First-principles data

gaseous InMe(OSiMe3), name: methyl(trimethylsiloxo)indium | G0W0@ωB97X-D3(BJ)//ωB97X-D3(BJ) (remark: not checked against measurements) | electron binding energy of occupied level 1, numbered downward from the highest with degenerate levels taken together 7.7 eV | electron binding energy of occupied level 2, numbered downward from the highest with degenerate levels taken together 9.8 eV | electron binding energy of occupied level 3, numbered downward from the highest with degenerate levels taken together 10.1 eV | electron binding energy of occupied level 4, numbered downward from the highest with degenerate levels taken together 10.6 eV | electron binding energy of occupied level 5, numbered downward from the highest with degenerate levels taken together 11.2 eV | electron binding energy of occupied level 6, numbered downward from the highest with degenerate levels taken together 11.5 eV
gaseous WBr, name: tungsten monobromide | G0W0@ωB97X-D3(BJ)//ωB97X-D3(BJ) (remark: not checked against measurements) | electron binding energy of occupied level 1, numbered downward from the highest with degenerate levels taken together 8.1 eV | electron binding energy of occupied level 2, numbered downward from the highest with degenerate levels taken together 8.6 eV | electron binding energy of occupied level 3, numbered downward from the highest with degenerate levels taken together 8.9 eV | electron binding energy of occupied level 4, numbered downward from the highest with degenerate levels taken together 10.4 eV | electron binding energy of occupied level 5, numbered downward from the highest with degenerate levels taken together 11.0 eV | electron binding energy of occupied level 6, numbered downward from the highest with degenerate levels taken together 11.6 eV